First-principles data

Task: estimate the r²SCAN result for hexagonal Ge3NdV (space group No. 194).
Answer: volume 19.2 Å³ per atom

Q: What does r²SCAN give for tetragonal MnPd3 (space group No. 139)?
A: The volume is 14.9 Å³ per atom.

Task: estimate the r²SCAN result for orthorhombic B3RhTa (space group No. 63).
Answer: volume 9.4 Å³ per atom

Q: What does r2SCAN+U+rVV10 give for orthorhombic CrI8Li5 (space group No. 65)?
A: The volume is 29.1 Å³ per atom.